Simulation summary

Within PBEsol on HSE06 geometries, a Si dangling bond (backed by three Si) with added OH (charge 0; 0.5 Å into the amorphous HfO2 from the interface; nearest its centre are O at 0.5 Å, H at 1.0 Å and Si at 1.3 Å) in a stack of HfO2/Si(001) (remark: atoms' shifts narrowly missed their lab check; one small model of the interface) is found to have a defect-induced initial-state Si 2p core-level shift for one atom 1.3 Å from the defect center of 0.41 eV, a defect-induced initial-state O 1s core-level shift for one atom 2.5 Å from the defect center of 0.21 eV, a defect-induced initial-state Si 2p core-level shift for one atom 2.9 Å from the defect center of -0.12 eV, a defect-induced initial-state Si 2p core-level shift for one atom 3.0 Å from the defect center of -0.08 eV, a defect-induced initial-state Si 2p core-level shift for one atom 3.1 Å from the defect center of -0.15 eV and a defect-induced initial-state Hf 4f core-level shift for one atom 3.2 Å from the defect center of 0.19 eV. An O vacancy (charge 0; 0.7 Å into the amorphous SiO2 from the interface; nearest its centre are Si at 1.3 Å, Si at 1.4 Å and O at 2.4 Å) in a stack of SiO2 on Si0.5Ge0.5(001) strained to Si was studied in PBEsol on HSE06 geometries (remark: atoms' shifts narrowly missed their lab check; one small model of the interface; the alloy is an ordered stand-in), where its defect-induced initial-state Si 2p binding-energy shift averaged over 3 atoms 4.0 Å from the defect center equals 0.02 eV, its defect-induced initial-state Si 2p core-level shift for one atom 4.1 Å from the defect center equals 0.03 eV and its defect-induced initial-state Si 2p core-level shift for one atom 4.2 Å from the defect center equals 0.11 eV.